Computed values

compound	symmetry	system	method	remark	result
bare (0001) surface of α-Al$_{2}$O$_{3}$	-	F atom (in C5HF6O2; bonded to C; one of 6 alike) of reacted hexafluoroacetylacetone (enol) (split into C5HF6O2 (on Al) and H (on O)), 0.73 nm⁻² coverage	HSE06 ΔSCF on r2SCAN+rVV10 geometries	not checked against measurements; other products may be lower	core-level F 1s binding-energy shift (relative to F bonded to C in gaseous Hhfac, 1.34 Å from its heavy neighbour) -0.66 eV
hydroxylated m-HfO$_{2}$(-111) with terminal and bridging OH coverages of 2.3 and 2.3 nm⁻²	-	F atom (bonded to Xe) of intact adsorbed XeF2, 0.76 nm⁻² coverage	r2SCAN ΔSCF on r2SCAN+rVV10 geometries	not checked against measurements; at best metastable, as a reacted form is lower; less sure, as electrons probably drifted into a level that the hole pulls down	core-level F 1s binding-energy shift (relative to F bonded to Xe in gaseous XeF2) -1.08 eV; final-state (screening) part of the F 1s shift (relative to F bonded to Xe in gaseous XeF2) -1.90 eV
α-quartz silica	P3$_{2}$21	F–Zr complex (F$_\text{O}$–Zr$_\text{Si}$), charge +1, atom: F with 1 Si at 1.59 Å, part of the defect	HSE06 ΔSCF on r2SCAN geometries	such values missed their lab check, which had only other elements	core-level F 1s binding-energy shift (relative to F on O's site at charge +1) -3.26 eV